Simulation summary

| crystal | case | functional | remark | coverage-averaged reaction energy, 0 → this coverage [eV] |
|---|---|---|---|---|
| H-passivated 4H-SiC(0001), one H per surface Si, after H→I exchange of 9.2 atoms per nm² | reaction H(surface) + 1/2 I2(g) → I(surface) + 1/2 H2(g), surface area of 0.98 nm² per cell | rev-vdW-DF2//r2SCAN+rVV10 | r2SCAN+rVV10 missed its lab check on metals; a rebuilt layer, which a real surface needn't reach; on the hexagonally stacked one of this polytype's two terraces | 0.14 |